Simulation summary

Crystal & Space group & Case & Functional & Remark & Result \\
\hline
Al$_{6}$MoTi(010) surface & #12 & 3.8 Å thick film & rev-vdW-DF2 & doubtful: it includes the strain energy of another functional's geometry & specific surface energy 2.02 J/m2 \\
GeSi$_{14}$C & #156 & - & LDA & - & near-Fermi-level density of states (DOS, window half-width ≈ 0.4 eV) 0.081 states/eV per atom \\
Ta$_{2}$Te & #129 & - & LDA & doubtful: it includes the strain energy of another functional's geometry & E$_{form}$ -0.21 eV per atom \\
Al$_{4}$P$_{2}$S$_{3}$ & #187 & - & PET-MAD-S 1.6 (machine-learned potential) & - & lowest q = 0 optical phonon frequency ν$_{opt}$ (minus sign if imaginary) 65.52 cm-1 \\
InAgCs$_{2}$BrCl$_{5}$ & #107 & - & GGA-PBEsol & doubtful & average ε$_{∞}$ 4.174 \\
AlCuTi$_{2}$(110) surface & #47 & 9.2 Å thick film & LDA & - & electron work function 4.52 eV \\
SnTiPb$_{2}$O$_{6}$ & #107 & F on the O site (next to 1 Sn), 16.7% F-doped & mBJ & - & net spin magnetization integrated over the cell 1 μ_B; highest spin moment of any atom 0.382 μ_B \\
CuAgCo & #156 & Mn on the Co site, 11.1% Mn-doped & GGA-PBEsol & not the ground state & cell parameter a 2.649 Å; unit-cell edge length c 6.471 Å; mean dopant-site bond length (CN = 12) 2.677 Å; volumetric strain based on volume per atom 1.022 % \\
MoWTe$_{4}$ & #12 & isolated sheet, 2-layer slab & HSE06@PBE & - & ionization energy 4.82 eV \\
Cs3KCl4 & Im-3m & - & GGA-PBE & - & K$_{0}$ 15 GPa \\
SnZrHf$_{2}$O$_{8}$ & #121 & - & PBE+D3(BJ) & - & orientationally averaged effective hole mass (harmonic average) 1.549 mₑ; maximum phonon frequency at Γ (simulation cell) 692.1 cm-1 \\
Bi$_{3}$SbSe$_{6}$ & - & isolated sheet & LDA & - & electron affinity (EA) 5.28 eV \\
TiVCN(11$\bar{2}$0) surface & #160 & 8.8 Å thick film & LDA & - & electron work function 4.13 eV \\
B20 NiSi(001) surface & - & 4.5 Å thick film & GGA-PBEsol & - & average nearest-neighbor distance 2.272 Å; z$_{max}$ − z$_{min}$ of the slab's atomic positions 2.830 Å; min. internuclear distance 2.254 Å \\
Li2HfWO6 & R3 & Pb substituting for Li (3-fold site), 1 in 8 & TPSS & doubtful & net spin magnetization integrated over the cell 0.012 μ_B; highest spin moment of any atom 0.003 μ_B \\
Co$_{7}$Hf$_{4}$Ge$_{6}$ & #229 & neutral vacancy on the Co sublattice (4-fold site), periodic cell with 34 atoms & GGA-PBEsol & - & near-Fermi-level density of states (DOS, window half-width ≈ 0.4 eV) 0.533 states/eV per atom \\